Computed values

Sc₄RuCu₂Ga (R3̄m, #166) | SevenNet-0 (machine-learned potential) | elastic constant C44: 21.68 GPa | VRH Poisson's ratio: 0.394 | longitudinal sound speed in the polycrystalline material: 4.824 km/s | vt (polycrystal): 2.018 km/s | θD from the mean sound velocity: 261.3 K
MnRhCoAl (F4̄3m, #216) | r2SCAN meta-GGA | elastic constant C44: 133.1 GPa | frequency of the highest optical mode at Γ in the computed cell: 321.3 1/cm | maximum atom-resolved spin moment: 3.397 μB | orbital moment of the most magnetic element: 0.023 μB | VRH Poisson's ratio: 0.250 | longitudinal sound speed in the polycrystalline material: 6.208 km/s
SrMgCu₂ (P4/mmm, #123) | PET-OMat-S (machine-learned potential) | elastic constant C44: 20.81 GPa | frequency of the highest optical mode at Γ in the computed cell: 218.4 1/cm | VRH Poisson's ratio: 0.274 | longitudinal sound speed in the polycrystalline material: 3.939 km/s | vt (polycrystal): 2.197 km/s | θD from the mean sound velocity: 264.2 K
TiNiIn (P63/mmc) | MACE-MPA-0 (machine-learned potential) | elastic constant C44: 33.89 GPa | frequency of the highest optical mode at Γ in the computed cell: 225.2 1/cm | VRH Poisson's ratio: 0.356 | longitudinal sound speed in the polycrystalline material: 4.804 km/s | vt (polycrystal): 2.268 km/s | θD from the mean sound velocity: 303.2 K
ScInO₃ (R3c, #161) | MACE-MPA-0 (machine-learned potential) | elastic constant C44: 70.87 GPa | frequency of the highest optical mode at Γ in the computed cell: 605.9 1/cm | VRH Poisson's ratio: 0.308 | longitudinal sound speed in the polycrystalline material: 6.857 km/s | vt (polycrystal): 3.614 km/s | θD from the mean sound velocity: 516.6 K
MnCo3Al2Ga2 (P4/mmm), 4 + 4 superlattice | PET-OMat-S (machine-learned potential) | elastic constant C44: 113.1 GPa | VRH Poisson's ratio: 0.294 | longitudinal sound speed in the polycrystalline material: 5.948 km/s | vt (polycrystal): 3.211 km/s | θD from the mean sound velocity: 464.2 K
ZrV₂Mn (P4/mmm, #123) | MACE-MPA-0 (machine-learned potential) | elastic constant C44: 41.66 GPa | frequency of the highest optical mode at Γ in the computed cell: 232.6 1/cm | VRH Poisson's ratio: 0.379 | longitudinal sound speed in the polycrystalline material: 5.673 km/s | vt (polycrystal): 2.509 km/s | θD from the mean sound velocity: 342.1 K
ZrMoMgC (P6₃mc, #186) | PET-OMat-S (machine-learned potential) | elastic constant C44: 44.14 GPa | frequency of the highest optical mode at Γ in the computed cell: 595.0 1/cm | VRH Poisson's ratio: 0.270 | longitudinal sound speed in the polycrystalline material: 5.379 km/s | vt (polycrystal): 3.020 km/s | θD from the mean sound velocity: 393.6 K
AgCuCdSnSe₄ (I4̄, #82) | MACE-MPA-0 (machine-learned potential) | elastic constant C44: 19.69 GPa | VRH Poisson's ratio: 0.361 | longitudinal sound speed in the polycrystalline material: 3.380 km/s | vt (polycrystal): 1.576 km/s | θD from the mean sound velocity: 175.7 K
Ag₂ZnGeTe₄ (I4̄, #82) | PET-OMat-S (machine-learned potential) | elastic constant C44: 20.75 GPa | VRH Poisson's ratio: 0.332 | longitudinal sound speed in the polycrystalline material: 3.250 km/s | vt (polycrystal): 1.630 km/s | θD from the mean sound velocity: 172.4 K
RuO2 (P42/mnm) | PET-OMat-S (machine-learned potential) | elastic constant C44: 116.0 GPa | VRH Poisson's ratio: 0.316
Y₃CdN (P4/mmm, #123) | PET-OMat-S (machine-learned potential) | elastic constant C44: 49.37 GPa | frequency of the highest optical mode at Γ in the computed cell: 378.1 1/cm | VRH Poisson's ratio: 0.259 | longitudinal sound speed in the polycrystalline material: 4.462 km/s | vt (polycrystal): 2.546 km/s | θD from the mean sound velocity: 298.6 K
Cu₂ScAlO₄ (R3̄m, #166), 1 + 1 superlattice | MACE-MPA-0+D3(BJ) (machine-learned potential) | elastic constant C44: 27.88 GPa | VRH Poisson's ratio: 0.338 | longitudinal sound speed in the polycrystalline material: 6.797 km/s | vt (polycrystal): 3.366 km/s | θD from the mean sound velocity: 499.3 K
NiAs-type barium oxide | r2SCAN meta-GGA | elastic constant C44: 23.77 GPa | VRH Poisson's ratio: 0.324 | longitudinal sound speed in the polycrystalline material: 4.291 km/s | vt (polycrystal): 2.189 km/s | θD from the mean sound velocity: 266.6 K [expt.: BaO (NaCl type, Fm-3m): Debye temperature 291 K (from elastic constants); BaO (rock salt, Fm-3m): Poisson's ratio 0.287 (296 K, adiabatic, Hill average of single-crystal constants, ultrasonic pulse), longitudinal speed of sound 4.528 km/s (296 K, adiabatic, Hill average of single-crystal constants, ultrasonic pulse), transverse speed of sound 2.436 km/s (single crystal, 298 K, Hill average from single-crystal constants, ultrasonic pulse)]
Er₂Ir₃Ga (R3̄m, #166) | MACE-MPA-0 (machine-learned potential) | elastic constant C44: 38.34 GPa | frequency of the highest optical mode at Γ in the computed cell: 227.8 1/cm | VRH Poisson's ratio: 0.347 | longitudinal sound speed in the polycrystalline material: 3.884 km/s | vt (polycrystal): 1.877 km/s | θD from the mean sound velocity: 240.0 K
Ca₂LuGeN (P4/mmm, #123) | SevenNet-0 (machine-learned potential) | elastic constant C44: 47.22 GPa | frequency of the highest optical mode at Γ in the computed cell: 315.6 1/cm | VRH Poisson's ratio: 0.272 | longitudinal sound speed in the polycrystalline material: 5.030 km/s | vt (polycrystal): 2.816 km/s | θD from the mean sound velocity: 339.0 K